First-principles data

* AgPd2Zn (space group P4/mmm), started as P4/mmm: r2SCAN+SOC (remark: doubtful) mean Fermi velocity 9.679 10⁵ m/s